{"formula": "Rb3Cr(OH)6", "sg": "No. 167", "xc": "r2SCAN+U", "bulk over shear modulus": 2.00, "longitudinal sound speed [km/s]": 3.75, "transverse sound speed [km/s]": 2.06, "mean sound speed [km/s]": 2.29, "Debye temperature [K]": 293, "minimum lattice thermal conductivity [W/(m K)]": 0.80}
{"formula": "MgV6O15", "sg": "No. 8", "xc": "HSE06", "sizes of the largest moments within atomic spheres (V) [μB]": 0.66}
{"formula": "Ba2BiF8", "sg": "No. 44", "xc": "r2SCAN", "bulk modulus [GPa]": 55}
{"formula": "GaAl2Sb3", "sg": "No. 9", "xc": "r2SCAN+rVV10", "elastic constant (C44) [GPa]": 29.4, "elastic constant (C55) [GPa]": 29.2, "elastic constant (C66) [GPa]": 35.5, "elastic constant (C15) [GPa]": 9.0, "elastic constant (C25) [GPa]": -8.9, "elastic constant (C35) [GPa]": 0.0}
{"formula": "Tb3Cu4Sn4", "sg": "No. 71", "xc": "r2SCAN", "field gradient Vzz (Cu) [×10²¹ V/m²]": -1.82, "field gradient's asymmetry (Cu)": 0.71, "quadrupole coupling size (Cu) [MHz]": 9.66, "highest NQR line (Cu) [MHz]": 5.22}
{"formula": "BaLa3Au4", "sg": "No. 6", "xc": "r2SCAN", "shear modulus [GPa]": 16.3, "Young's modulus [GPa]": 44.7, "Poisson ratio": 0.38, "density [g/cm³]": 9.68, "hydrostatic bulk modulus [GPa]": 59.6, "universal anisotropy index": 0.28}
{"formula": "TiAg3Zn12", "sg": "No. 123", "xc": "r2SCAN", "unscreened plasma energy of free electrons [eV]": 5.27, "least unscreened plasma energy over polarisations [eV]": 3.10, "lowest plasmon [eV]": 12.50, "plasmonic quality −ε1/ε2 at 633 nm": 0.52, "sunlight absorbed by an opaque piece [%]": 26, "daylight through a 10 nm film [%]": 13}
{"formula": "Y2Pt4AuSi3", "sg": "No. 115", "xc": "r2SCAN", "nearest neighbours (Pt–Si) [Å]": 2.28, "nearest neighbours (Pt–Au) [Å]": 2.67, "nearest neighbours (Y–Pt) [Å]": 3.04}
{"formula": "PaO(OH)Se", "sg": "P21/m", "xc": "r2SCAN shifted to the HSE06 gap", "refractive index at 589 nm (at 9° from a)": 3.10, "refractive index at 589 nm (nearly perpendicular to the ab plane)": 3.42, "refractive index at 589 nm (along b)": 3.57}
{"formula": "Ca(O2)2", "sg": "No. 10", "xc": "r2SCAN+rVV10", "electron mass (at 8° from the normal to the bc plane) [m_e]": 14, "electron mass (at 8° from c) [m_e]": 21}
{"formula": "RbNa2Fe3(P2O7)2Cl", "sg": "C2/c", "xc": "r2SCAN+U shifted to the HSE06 gap", "refractive index at 589 nm (at 4° from c)": 1.67, "refractive index at 589 nm (nearly perpendicular to the bc plane)": 1.69, "refractive index at 589 nm (along b)": 1.70}
{"formula": "Fe2Pt9In", "sg": "No. 123", "xc": "r2SCAN", "log moment slope with log volume": 0.36, "hydrostatic bulk modulus [GPa]": 237}